Calculated properties

We ran RPBE on adsorbed CH$_{2}$ on bare Co(0001) (coverage 1.19 per nm², intact) and found that its d$_{min}$(C_ads-Co_surf) is 1.97 Å.